When RhCu (I41/amd) is calculated with hybrid DFT (HSE06), the density of states within about 0.2 eV of the Fermi energy is 0.551 states/eV per atom and the mean Fermi speed is 3.336 10⁵ m/s.
When WRu (R3) is calculated with hybrid DFT (HSE06), the density of states within about 0.2 eV of the Fermi energy is 0.616 states/eV per atom.
We ran hybrid DFT (HSE06) on SrIrCuZn (R3m) and found that its density of states within about 0.2 eV of the Fermi energy is 0.347 states/eV per atom and its mean Fermi speed is 6.097 10⁵ m/s.
When Ti3Mo (Immm) is calculated with hybrid DFT (HSE06), the density of states within about 0.2 eV of the Fermi energy is 0.761 states/eV per atom, the mean Fermi speed is 3.709 10⁵ m/s, the modulus of rigidity (Hill average) is 59.77 GPa, the Hill-averaged Young's modulus is 157.8 GPa, the Hill-averaged Poisson ratio is 0.320 and the polycrystalline P-wave velocity is 6.129 km/s.
When Ti2AgH2 (I4/mmm) (on the lattice of Ti2FeH2) is calculated with OFR2, the density of states within about 0.2 eV of the Fermi energy is 0.955 states/eV per atom.
We ran DFT (r2SCAN) on ScNi₄Ag (#216) (lattice fixed to that of NdNi₄Ag) and found that its density of states within about 0.2 eV of the Fermi energy is 1.163 states/eV per atom.
We ran BEEF-vdW on InScB$_2$Sb$_4$ (I$\bar{4}$2m) and found that its density of states within about 0.2 eV of the Fermi energy is 0.185 states/eV per atom.
We ran r2SCAN+D4 on Al4NAs3 (Amm2) (+1.5% biaxial strain in the (001) plane) (remark: doubtful: the average over energy may be far from the value at the Fermi level itself, and can even change the other way) and found that its density of states within about 0.2 eV of the Fermi energy is 0.079 states/eV per atom.
When ordered EuSe$_{0.5}$Te$_{0.5}$ (Pmmn) is calculated with DFT (r2SCAN), the density of states within about 0.2 eV of the Fermi energy is 1.510 states/eV per atom, the spin polarization near the Fermi level is 99.10 % and the maximum spin magnetic moment on a single atom is 6.562 Bohr magnetons.
We ran DFT (r2SCAN) on TaRu$_5$Si$_4$ (P4/mmm) (at a pressure of 2 GPa) and found that its density of states within about 0.2 eV of the Fermi energy is 0.341 states/eV per atom.
We ran revTPSS on Ca2YGa3 (P4/mmm) and found that its density of states within about 0.2 eV of the Fermi energy is 0.437 states/eV per atom.
When Hf$_3$TiCN$_3$ (Pm$\bar{3}$m) is calculated with MS2, the density of states within about 0.2 eV of the Fermi energy is 0.349 states/eV per atom.
When Cu$_2$Te$_2$S (C2/m) ((001) biaxial strain, ε = -3%) is calculated with hybrid DFT (HSE06), the density of states within about 0.2 eV of the Fermi energy is 0.296 states/eV per atom, the strain-induced change in total energy is 7.118 meV/atom and the direction-averaged in-plane stress σ$_{ip}$ (positive for tension) is -1.625 GPa.
We ran DFT (r2SCAN) on Au$_2$HgSnS$_3$Te (Cm) and found that its density of states within about 0.2 eV of the Fermi energy is 0.060 states/eV per atom.
When TiMoNiAu (P4mm) is calculated with optB88-vdW, the density of states within about 0.2 eV of the Fermi energy is 1.292 states/eV per atom and the mean Fermi speed is 1.782 10⁵ m/s.
We ran DFT-LDA on ZnScSe2 (R-3m) and found that its density of states within about 0.2 eV of the Fermi energy is 0.542 states/eV per atom and its mean Fermi speed is 3.366 10⁵ m/s.
When Cu3Au-type HfIr$_3$ (+2.25% [001]/[110] shear strain) is calculated with HISS, the density of states within about 0.2 eV of the Fermi energy is 0.412 states/eV per atom, the mean Fermi speed is 6.638 10⁵ m/s, the strain-induced change in total energy is 6.035 meV/atom and the shear stress is 5.639 GPa.
When CaY$_2$InS (P4/mmm) (lattice fixed to that of CaLa$_2$InS) is calculated with DFT (PBEsol), the density of states within about 0.2 eV of the Fermi energy is 0.537 states/eV per atom.
When TiNbMoRu (F$\bar{4}$3m) is calculated with BEEF-vdW, the density of states within about 0.2 eV of the Fermi energy is 0.807 states/eV per atom and the mean Fermi speed is 3.940 10⁵ m/s.
When Zr$_2$Ti$_3$Ir (R$\bar{3}$m) is calculated with DFT (r2SCAN), the density of states within about 0.2 eV of the Fermi energy is 1.113 states/eV per atom, the free-carrier plasma energy averaged over all directions is 2.964 eV, the unscreened plasma energy in the basal plane is 2.805 eV, the c-axis unscreened plasma energy is 3.259 eV, the orientationally averaged ρλ figure of merit is 15.28 10⁻¹⁶ Ω m² and the in-plane ρλ product is 16.37 10⁻¹⁶ Ω m².
We ran DFT (PBEsol) on MoRu3 (Pmm2) and found that its density of states within about 0.2 eV of the Fermi energy is 0.907 states/eV per atom, its mean Fermi speed is 4.514 10⁵ m/s, its free-carrier plasma energy averaged over all directions is 6.808 eV, its orientationally averaged ρλ figure of merit is 5.787 10⁻¹⁶ Ω m² and its energy relative to the P63/mmc phase is 36.16 meV/atom.
When Ta$_3$WCo$_2$ (Fmm2) is calculated with r2SCAN+rVV10, the density of states within about 0.2 eV of the Fermi energy is 0.809 states/eV per atom.
When ZnLaPtAu (R3m) is calculated with vdW-DF-C09, the density of states within about 0.2 eV of the Fermi energy is 0.447 states/eV per atom and the mean Fermi speed is 6.178 10⁵ m/s.
When Ti2Rh (I4/mmm) (-2.4% biaxial strain in the (001) plane) is calculated with SG4 (remark: doubtful: the average over energy may be far from the value at the Fermi level itself, and can even change the other way), the density of states within about 0.2 eV of the Fermi energy is 0.436 states/eV per atom.